Computed values

Within r2SCAN, Y2GeO5 (P21/c, #14) is found to have a rms displacement along one axis at 0 K (Y) of 0.035 Å, a rms displacement along one axis at 0 K (Ge) of 0.034 Å and a rms displacement along one axis at 0 K (O) of 0.057 Å.

Ba3FeSbO7 (I4mm) was studied in r²SCAN+U, where its rms displacement along one axis at 0 K (Ba) equals 0.035 Å, its rms displacement along one axis at 0 K (Fe) equals 0.040 Å, its rms displacement along one axis at 0 K (Sb) equals 0.028 Å and its rms displacement along one axis at 0 K (O) equals 0.060 Å.

Within r²SCAN+U, BaVOF4 (Fdd2, #43) is found to have a rms displacement along one axis at 0 K (Ba) of 0.041 Å, a rms displacement along one axis at 0 K (V) of 0.041 Å, a rms displacement along one axis at 0 K (O) of 0.070 Å and a rms displacement along one axis at 0 K (F) of 0.067 Å.

Within r2SCAN, AgRuTeO6 (P-31c, #163) is found to have a rms displacement along one axis at 0 K (Ag) of 0.043 Å, a rms displacement along one axis at 0 K (Ru) of 0.033 Å, a rms displacement along one axis at 0 K (Te) of 0.032 Å and a rms displacement along one axis at 0 K (O) of 0.057 Å.

Cs2Co3S4 (Ibam) was studied in r2SCAN, where its rms displacement along one axis at 0 K (Cs) equals 0.047 Å, its rms displacement along one axis at 0 K (Co) equals 0.048 Å and its rms displacement along one axis at 0 K (S) equals 0.054 Å.

low-temperature monoclinic BaBiO3 (P21/c) was studied in r2SCAN, where its rms displacement along one axis at 0 K (Ba) equals 0.040 Å, its rms displacement along one axis at 0 K (Bi) equals 0.029 Å and its rms displacement along one axis at 0 K (O) equals 0.070 Å.

ZnC4O4·2H2O (C2/c) was studied in r2SCAN, where its rms displacement along one axis at 0 K (Zn) equals 0.049 Å, its rms displacement along one axis at 0 K (H) equals 0.142 Å, its rms displacement along one axis at 0 K (C) equals 0.065 Å and its rms displacement along one axis at 0 K (O) equals 0.072 Å.

Within r2SCAN, TmPO4 (I41/amd) is found to have a rms displacement along one axis at 0 K (Tm) of 0.028 Å, a rms displacement along one axis at 0 K (P) of 0.037 Å and a rms displacement along one axis at 0 K (O) of 0.054 Å.

CuInAl4Se8 (C2) was studied in r2SCAN, where its rms displacement along one axis at 0 K (Cu) equals 0.055 Å, its rms displacement along one axis at 0 K (In) equals 0.041 Å, its rms displacement along one axis at 0 K (Al) equals 0.053 Å and its rms displacement along one axis at 0 K (Se) equals 0.044 Å.

Within r²SCAN+rVV10, CsBeCrSe3 (Cmcm, #63) is found to have a rms displacement along one axis at 0 K (Cs) of 0.047 Å, a rms displacement along one axis at 0 K (Be) of 0.071 Å, a rms displacement along one axis at 0 K (Cr) of 0.043 Å and a rms displacement along one axis at 0 K (Se) of 0.042 Å.

Ca2SnO4 (Pbam, #55) was studied in r2SCAN, where its rms displacement along one axis at 0 K (Ca) equals 0.045 Å, its rms displacement along one axis at 0 K (Sn) equals 0.030 Å and its rms displacement along one axis at 0 K (O) equals 0.054 Å.

Y2MoO6 (I41/acd, #142) was studied in r2SCAN, where its rms displacement along one axis at 0 K (Y) equals 0.035 Å, its rms displacement along one axis at 0 K (Mo) equals 0.038 Å and its rms displacement along one axis at 0 K (O) equals 0.059 Å.

Within r²SCAN+rVV10, CsCoScSe3 (Cmcm) is found to have a rms displacement along one axis at 0 K (Cs) of 0.048 Å, a rms displacement along one axis at 0 K (Co) of 0.047 Å, a rms displacement along one axis at 0 K (Sc) of 0.050 Å and a rms displacement along one axis at 0 K (Se) of 0.044 Å.

Within r2SCAN, body-centered cubic Ta is found to have a rms displacement along one axis at 0 K (Ta) of 0.030 Å.

Within r2SCAN, ZnAuF6 (P21/c, #14) is found to have a rms displacement along one axis at 0 K (Zn) of 0.044 Å, a rms displacement along one axis at 0 K (Au) of 0.031 Å and a rms displacement along one axis at 0 K (F) of 0.067 Å.

Within r2SCAN, NaCdPO4 (Pnma, #62) is found to have a rms displacement along one axis at 0 K (Na) of 0.065 Å, a rms displacement along one axis at 0 K (Cd) of 0.038 Å, a rms displacement along one axis at 0 K (P) of 0.041 Å and a rms displacement along one axis at 0 K (O) of 0.059 Å.

Within r2SCAN, HoCoSi2 (Cmcm, #63) is found to have a rms displacement along one axis at 0 K (Ho) of 0.032 Å, a rms displacement along one axis at 0 K (Co) of 0.041 Å and a rms displacement along one axis at 0 K (Si) of 0.049 Å.

Pd5ZnP (P4/mmm, #123) was studied in r2SCAN, where its rms displacement along one axis at 0 K (Pd) equals 0.037 Å, its rms displacement along one axis at 0 K (Zn) equals 0.047 Å and its rms displacement along one axis at 0 K (P) equals 0.047 Å.

Within r²SCAN+U, TiTa3O6 (R-3, #148) is found to have a rms displacement along one axis at 0 K (Ti) of 0.038 Å, a rms displacement along one axis at 0 K (Ta) of 0.025 Å and a rms displacement along one axis at 0 K (O) of 0.053 Å.

Within r²SCAN+rVV10, AlSiS (R-3m) is found to have a rms displacement along one axis at 0 K (Al) of 0.054 Å, a rms displacement along one axis at 0 K (Si) of 0.051 Å and a rms displacement along one axis at 0 K (S) of 0.052 Å.

Within r²SCAN+U, RbK2Mn2F7 (I4/mmm, #139) is found to have a rms displacement along one axis at 0 K (Rb) of 0.049 Å, a rms displacement along one axis at 0 K (K) of 0.066 Å, a rms displacement along one axis at 0 K (Mn) of 0.043 Å and a rms displacement along one axis at 0 K (F) of 0.076 Å.

SrCaSb (I4/mmm) was studied in r²SCAN+rVV10, where its rms displacement along one axis at 0 K (Sr) equals 0.047 Å, its rms displacement along one axis at 0 K (Ca) equals 0.055 Å and its rms displacement along one axis at 0 K (Sb) equals 0.041 Å.

Within r2SCAN, chalcopyrite ZnSiAs2 (I-42d) is found to have a rms displacement along one axis at 0 K (Zn) of 0.047 Å, a rms displacement along one axis at 0 K (Si) of 0.048 Å and a rms displacement along one axis at 0 K (As) of 0.040 Å.

CsFe3(SeO3)2F6 (P-3m1) was studied in r²SCAN+U, where its rms displacement along one axis at 0 K (Cs) equals 0.049 Å, its rms displacement along one axis at 0 K (Fe) equals 0.040 Å, its rms displacement along one axis at 0 K (Se) equals 0.040 Å, its rms displacement along one axis at 0 K (O) equals 0.063 Å and its rms displacement along one axis at 0 K (F) equals 0.070 Å.

Ca4Bi2O9 (P-3c1, #165) was studied in r2SCAN, where its rms displacement along one axis at 0 K (Ca) equals 0.046 Å, its rms displacement along one axis at 0 K (Bi) equals 0.028 Å and its rms displacement along one axis at 0 K (O) equals 0.058 Å.

Within r2SCAN, hexagonal RbZnF3 (P63/mmc, #194) is found to have a rms displacement along one axis at 0 K (Rb) of 0.048 Å, a rms displacement along one axis at 0 K (Zn) of 0.041 Å and a rms displacement along one axis at 0 K (F) of 0.067 Å.

SrZr4(AsO4)6 (R-3) was studied in r2SCAN, where its rms displacement along one axis at 0 K (Sr) equals 0.055 Å, its rms displacement along one axis at 0 K (Zr) equals 0.035 Å, its rms displacement along one axis at 0 K (As) equals 0.037 Å and its rms displacement along one axis at 0 K (O) equals 0.066 Å.

Rb2Th2S5 (Cmce) was studied in r²SCAN+rVV10, where its rms displacement along one axis at 0 K (Rb) equals 0.052 Å, its rms displacement along one axis at 0 K (Th) equals 0.032 Å and its rms displacement along one axis at 0 K (S) equals 0.054 Å.

Al4SnS7 (Pc) was studied in r2SCAN, where its rms displacement along one axis at 0 K (Al) equals 0.053 Å, its rms displacement along one axis at 0 K (Sn) equals 0.048 Å and its rms displacement along one axis at 0 K (S) equals 0.055 Å.

Within r2SCAN, Sc3P (Pnma, #62) is found to have a rms displacement along one axis at 0 K (Sc) of 0.048 Å and a rms displacement along one axis at 0 K (P) of 0.050 Å.

Within r2SCAN, ZnBeGe2N4 (I-4, #82) is found to have a rms displacement along one axis at 0 K (Zn) of 0.038 Å, a rms displacement along one axis at 0 K (Be) of 0.060 Å, a rms displacement along one axis at 0 K (Ge) of 0.032 Å and a rms displacement along one axis at 0 K (N) of 0.048 Å.

Within r2SCAN, AgScW2O8 (C2/c, #15) is found to have a rms displacement along one axis at 0 K (Ag) of 0.043 Å, a rms displacement along one axis at 0 K (Sc) of 0.042 Å, a rms displacement along one axis at 0 K (W) of 0.028 Å and a rms displacement along one axis at 0 K (O) of 0.056 Å.